crystal & symmetry & method & result \\
\hline
Zn$_{2}$RuZr & P4/mmm, no. 123 & GGA-PBEsol & elastic stiffness constant C$_{13}$ 104.3 GPa; elastic stiffness constant C$_{33}$ 205.8 GPa; elastic stiffness constant C$_{44}$ 68.56 GPa; polarization-averaged intraband plasma energy 5.827 eV; ħω_p,ab 6.274 eV; unscreened plasma frequency along c 4.809 eV \\
AlScIn$_{2}$O$_{6}$ & R-3, no. 148 & GGA-PBEsol & static dielectric constant κ 19.0 \\